* Ba2SrTeO6 (space group R-3): HSE06, on the structure from r2SCANh, of the electrons alone, at long wavelengths refractive index from the HSE06 hybrid functional 1.869, HSE06 birefringence 0.010